Computed values

Task: estimate the PBEsol on HSE06 geometries result for the Ti–F complex (TiMg–FO) in B1 MgO (charge 0, spin 3/2, about Cs symmetry, nucleus: Ti with 5 O at 2.22 to 2.23 Å and 1 F at 2.28 Å, part of the defect and with the most spin) (remark: transition-metal guests' couplings missed their lab check; the orbital term is left out, and may be large).
Answer: ⁴⁷Ti anisotropic hyperfine coupling b (A∥ = a + 2b) -0.69 MHz

Q: What does HSE06 give for the Ti–P complex (TiHf–PSi) in HfSiO₄ [I4₁/amd] (charge -1, spin 1, about Cs symmetry, nucleus: Ti with 7 O at 2.13 to 2.46 Å, part of the defect and with the most spin) (remark: transition-metal guests' couplings missed their lab check; the orbital term is left out, and may be large)?
A: The ⁴⁷Ti anisotropic hyperfine coupling b (A∥ = a + 2b) is -5.68 MHz.